Crystal; Space group; System; Method; Interatomic distance from O to each of its 2 nearest Si among the neighbours of O and of its original site [Å]; O–Si stretching force constant for the 2 nearest Si atoms among the neighbors of O and of its initial site [eV/Å²]; O–Si distance for the 3rd nearest Si atom among the neighbors of O and of its initial site [Å]; Stretching constant k(O–Si) for the 3rd nearest Si among atoms neighboring O or its starting site [eV/Å²]
β-silicon nitride; P6₃/m, no. 176; substitutional O on the N site (O_N), N 2c site on the threefold axis, -1 charge state; DFT (r2SCAN); 1.63; 22.6; 3.43; -0.5